| Crystal | Symmetry | Case | Theory | Remark | Result |
|---|---|---|---|---|---|
| clean beta-phase Ga2O3(010) substrate after AlCl3 adsorption | - | adsorbed without dissociation, 0.73/nm² | r²SCAN+rVV10 | the surface is metastable, as it has a lower form; at best metastable, as a reacted form is lower in r2SCAN+rVV10 | E_def(surface) 1.76 eV; deformation energy of the adsorbate 2.63 eV; interaction energy of the strained adsorbate and surface in the distortion/interaction analysis -8.03 eV; nonlocal vdW term of the adsorption energy -0.46 eV; ΔZPE_ads 0.05 eV; maximum adsorbate vibrational wavenumber (harmonic approximation) 700 1/cm |
| dissociation of adsorbed MoH(CO)2 into adsorbed Mo(CO)2 and H on Mo(110) | - | - | harmonic transition-state theory on RPBE//rev-vdW-DF2 | - | log10 of the rate constant of the forward reaction in s⁻¹ at 200 °C 10.2; log10 of the rate constant of the forward reaction in s⁻¹ at 300 °C 10.8; log10 of the rate constant of the forward reaction in s⁻¹ at 400 °C 11.1; log10 of the reverse rate constant in s⁻¹ at 300 °C, per site at unit coverages 11.3 |
| hydroxylated monoclinic ZrO2(-111) surface (4.5 bridging OH/nm²) | - | N atom (bonded to H and 2 Si, and to Zr of the surface; donating an H bond to O) of intact adsorbed SiMe3(NHSiMe3), surface concentration Γ = 0.75 nm⁻² | PBEsol ΔSCF on r²SCAN+rVV10 geometries | its lab check passed, but had no case like this; a bond of the surface opens | N 1s binding energy (referenced to the vacuum level of the adsorbate-free surface, calibrated to one measured line) 402.80 eV |
| the aqueous oxidation of the Si-Si bond of Si(SiH3)2(OH)-SiH3 (a cluster model of silicon) by HO2⁻ | - | 2 further explicit waters, etchant at 1 mol/L, multistep oxidation | B3LYP-D4/C-PCM | this method missed its lab check | Gibbs energy change at 25 °C on going from the structure at the foot of the ωB97M-V barrier to the one at its top 38.0 kJ/mol |
| clean Ge(100)-p(2×2) with buckled dimers | - | surface Ge atom (bonded to 3 Ge, and to Si of the adsorbate; 0.3 Å below the adsorbate-free surface's top heavy atom) beside the adsorbed product of the step SiMe3(NMe2) → SiMe3* + NMe2*, surface concentration Γ = 0.78 nm⁻² | r²SCAN+rVV10 | the product may have lower forms | d_min(Ge–Ge) 2.46 Å; largest bonded Ge–Ge distance 2.51 Å; Ge–Si bond length to the adsorbate 2.39 Å |
| V_O near the a-Al2O3/a-InGa3Zn2O8 interface | - | 2.6 Å into the a-InGa3Zn2O8 from interface 1 | HISS | one site in one model; shallow levels aren't counted; includes a wider rearrangement of the stack; a lower structure may be missing | energetically favored charge state with the Fermi level at the top of the valence band of amorphous InGa3Zn2O8 2 e; q(E_F = E_CBM), a-InGa3Zn2O8 0.00 e |
| gas-phase dissociation InCl3(py) → InCl3 + pyridine | - | py: pyridine | ωB97M-V//ωB97X-D3(BJ) | not checked against measurements | dissociation energy at 0 K 1.41 eV |
| β-Si3N4(0001) with 6.0 NH2 and 6.0 NH per nm² | - | reaction N-H* + MoF6 → N-MoF5* + HF (first ligand exchange), 1.50 nm² cell | HSE06-D3(BJ)//r²SCAN+rVV10 with a ωB97M-V cluster correction | r2SCAN+rVV10 missed its lab check on barriers; a lower path may exist | surface reaction barrier from the adsorbed reactant, E_act 1.36 eV; transition-state energy relative to the separated reactants 0.29 eV; E_a,overall incl. desorption (largest energy increase from any state to a later one) 1.36 eV |
| isolated Mo⁰–Os⁰ atom pair | - | collision treated classically, repulsive wall only, lowest state found, as a function of relative translational energy | scalar-relativistic PBE0 | not checked against measurements | diffusion cross section at 100 eV 4.73 Å²; diffusion cross section at 300 eV 3.24 Å²; diffusion cross section at 1000 eV 1.95 Å²; diffusion cross section at 3000 eV 1.09 Å² |
| Mg and Ta co-doped wurtzite GaN (25% and 12.5% of cation sites, respectively) | - | σ = 0, single SQS configuration, Ga30Mg12Ta6N48 | DFT (PBEsol) | the same calculation in HSE06 missed its lab check | calculated band-gap energy (counting any defect levels) 1.5 eV |
| tetragonal ZrO2 in P42/nmc with Nb at 12.5% of the cation sites and cation vacancies at 3.12% of the cation sites for charge neutrality | - | σ = 0, single SQS configuration, Zr27Nb4O64 | DFT (PBEsol) | not checked against measurements | smallest pseudocubic lattice constant 5.050 Å; second-longest pseudocubic lattice parameter 5.064 Å; maximum pseudocubic lattice parameter 5.207 Å |
| (101) face of alpha-cristobalite SiO2 with 2.4 O-bound trimethylsilyl groups and 2.4 OH groups per square nanometre | - | surface Si atom (bonded to O and 2 C, and to O of the adsorbate; 1.4 Å below the adsorbate-free surface's top heavy atom) beside reacted EtCOOH (turned into C4H9O2 (with CH3 from the slab, on Si)), surface concentration Γ = 0.61 nm⁻² | r²SCAN+rVV10 | one of several forms of this termination; other products may be lower | bonded Si–O distance 1.66 Å; shortest Si–C bond length 1.85 Å; largest bonded Si–C distance 1.86 Å; Si–O bond length to the adsorbate 1.64 Å |
| CsAgCl3 | I4/mmm | r2SCAN-optimized geometry | LAK + Boltzmann transport with a constant relaxation time | the same calculation in r2SCAN missed its lab check on Hall coefficients for a constant mean free path; without dispersion, so weakly bound layers or chains may lie too far apart; the mean Hall coefficient's sign depends on the scattering that is assumed; so anisotropic that a polycrystal's value can lie far from the mean | initial slope dρ_H/dB of the ordinary Hall resistivity for B ∥ a at 295 K (negative if electron-like) 27.1 ×10⁻¹⁰ m³/C; low-field ordinary Hall coefficient R_H at 295 K for B ∥ c -31.6 ×10⁻¹⁰ m³/C; direction-averaged ordinary low-field Hall coefficient R_H at 295 K (negative for electrons) 7.52 ×10⁻¹⁰ m³/C |
| zinc blende gallium arsenide | F-43m | Cl_As, charge +1, spin 1/2, about C3v symmetry, nucleus: Cl with 3 Ga at 2.58 to 2.60 Å, part of the defect, 3.04 Å from the atom with the most spin | PBEsol on HSE06 geometries | this charge is never the stable one; the isotropic part lacks core polarization; in a test radical the isotropic part was over 25% off the all-electron value | ³⁵Cl isotropic hyperfine coupling constant 135 MHz; b(³⁵Cl) (with A∥ = a + 2b) 4.80 MHz |
| amorphous oxide with a metal composition of In:Ga:Zn = 5:1:6 | - | O atom (neighbours Zn at 1.91 Å (which has 4 O), Zn at 1.92 Å (3 O), In at 2.07 Å (5 O); 2.58 Å from the defect) at interstitial H (charge 0; as H on metal; nearest metals Zn at 1.7 Å, Zn at 1.8 Å, Ga at 2.9 Å, In at 3.0 Å and Zn at 3.1 Å) | r2SCAN meta-GGA | a learned potential made the glass; the structure isn't a minimum in HSE06; this form is never the stable one in HSE06 | contact hyperfine parameter for O-17 -15.9 MHz; ¹⁷O HFC tensor principal value of least magnitude 1.1 MHz; intermediate-magnitude principal value of the ¹⁷O hyperfine tensor 1.2 MHz; principal ¹⁷O hyperfine coupling constant of largest magnitude -49.9 MHz |
| reaction AlCl2(OH2)(g) → AlCl2(g) + H2O(g) | - | - | PBE0-D3(BJ)//ωB97X-D3(BJ) | not checked against measurements | dissociation energy at 0 K 0.82 eV |
| −3.0% biaxially strained Si(001)-2×1 with H termination | - | neutral Sn atom on Si's site, 2.22 nm² supercell | HSE06-D3(BJ)//r²SCAN+rVV10 | r2SCAN+rVV10 missed its lab check | segregation energy from the ninth atomic layer to the top atomic layer (negative if favourable) -0.19 eV; segregation energy from the ninth atomic layer to the second atomic layer (negative if favourable) -0.13 eV; segregation energy from the ninth atomic layer to the third atomic layer (between the dimer rows) (negative if favourable) -0.21 eV; segregation energy from the ninth atomic layer to the third atomic layer (under a dimer row) (negative if favourable) 0.07 eV; segregation energy from the ninth atomic layer to the fourth atomic layer (between the dimer rows) (negative if favourable) -0.18 eV; segregation energy from the ninth atomic layer to the fourth atomic layer (under a dimer row) (negative if favourable) 0.17 eV |
| monoclinic HfO2 | P21/c | interstitial Rh, net spin 1 μB at charge 0 and 0 μB at charge -1 | r2SCAN meta-GGA | one charge is never the lowest (negative U); the host also self-traps holes; such energies were too low in their lab check | vertical emission energy for radiative hole capture at charge state -1 2.01 eV |
| the gas-phase dissociative ionization e⁻ + GeH3(NCO) → GeH2(NCO)⁺ + H + 2 e⁻ | - | - | PBE0-D3(BJ)//ωB97X-D3(BJ) | not checked against measurements | thermochemical threshold at 0 K 11.21 eV |
| aqueous [B(OH)3] | - | trigonal planar, singlet | B3LYP-D4/C-PCM with no outer waters | - | highest harmonic frequency 3806 1/cm |
| Si | Fd-3m | Al on Si's site at the 90° Shockley partial, Burgers vector 1/6⟨112⟩, line along ⟨110⟩, glide plane (111), core structure: glide set, with the double-period reconstruction, one defect per 15.4 Å of line | dielectric-dependent r²SCAN hybrid on r²SCAN geometries | the same calculation in r2SCAN missed its lab check | segregation energy to the dislocation for charge state -1, sign chosen so that positive means attraction 0.50 eV |
| isolated Zn⁰–Sb⁰ atom pair | - | lowest state found, E(AB) − E(A) − E(B) | scalar-relativistic ωB97M-V | not checked against measurements | interatomic potential at 0.7 Å 718.1 eV; interatomic potential at 0.8 Å 442.7 eV; interatomic potential at 0.9 Å 274.6 eV; interatomic potential at 1 Å 169.1 eV; interatomic potential at 1.1 Å 105.5 eV; interatomic potential at 1.2 Å 67.16 eV |
| Os (osmium) | P63/mmc | W diffusion by exchange with a vacancy, substitutional on the Os site, paired with V_Os | r2SCAN meta-GGA | this method missed its lab check on differences between solutes | activation energy of diffusion with equilibrium vacancies 6.50 eV; E_a for diffusion at constant c_v 3.22 eV |
| Ru(C2H4)Cp(CO)2 adsorbed on Ru(0001) | - | - | RPBE//rev-vdW-DF2 | the same calculation in rev-vdW-DF2 missed its lab check | formation energy ΔE_f with respect to solid ruthenium and gaseous CH4, H2O and H2 11.22 eV |